tetragonal O3W in P4/nmm | DFT-PBEsol | bulk modulus: 175 GPa [measured: O3W (P21/c): bulk modulus 27 GPa]
monoclinic HfS8Sn2Zr in C2/m | MACE-MPA-0+D3(BJ) (machine-learned potential) | bulk modulus: 53 GPa
orthorhombic AlGa2In3Sb6 in C222 | DFT (r2SCAN) | bulk modulus: 48 GPa
rhombohedral AlGa3In3P7 in R3m | PET-MAD-S 1.6+D3(BJ) (machine-learned potential) | bulk modulus: 74 GPa